According to r2SCAN, Pb2Hf3Ca3C2 (P-4m2) (lattice fixed to that of Ca3Hf3Sn2C2) has a computed band gap of 0.0 eV.